Calculated properties

crystal	symmetry	system	method	remark	magnetization M [μ_B/atom]	measured
Al2NiCo	P4/mmm	-	PBEsol	-	0.12	-
MnFe2Ni	P3m1	(11-20) surface, 3.7 Å film	LDA	-	2.57	-
Co8Mo	I4/mmm	(001)-oriented surface, 7.0 Å thick	BEEF-vdW	doubtful	1.13	-
Mg4MnSTe4	I-4	(100) surface, 14.7 Å film	HSE06	-	0.50	-
AlRh8Mn4Si3	Pm-3m	-	PBEsol	-	1.14	-
Ni3Fe	P63/mmc	-	LDA	-	1.20	Ni3Fe (Cu3Au type, Pm-3m): saturation moment per atom 1.2 μB (ordered, approximate)
V3PO7	R3m	-	r²SCAN	-	0.55	-
Al4Pd3Mn	P4/mmm	(110)-oriented surface, 10.5 Å thick	HSE06	-	0.45	-
RbKMnF6	F-43m	(110) surface, 8.8 Å film	PBEsol	-	0.33	-
GaZnFe4	C2/m	(110)-oriented surface, 14.0 Å thick	PBEsol	-	1.54	-
CoPt3	Pmmm	(110) surface, 8.8 Å film	r²SCAN	-	0.80	-
Mn2As2O7	C2/m	(110) surface, 5.2 Å film	HLE17	not the ground state	0.91	-
Ni2Pt2Fe	R3m	(11-20)-oriented surface, 5.3 Å thick	r2SCAN+rVV10	-	1.12	-
Al2VTi	-	thin (100)-oriented layer, approximately 8 Å in thickness, {110}-oriented in the parent tetragonal frame, thallium in place of the outermost aluminum	r²SCAN	doubtful	0.14	-
GaMn2B2	Cmmm	-	r²SCAN	doubtful: the cells may be in different spin or electronic states, so their differences needn't come from the stated change	0.89	-
NiPdCo6	P3m1	(11-20)-oriented surface, 5.0 Å thick	r2SCAN+rVV10	-	1.58	-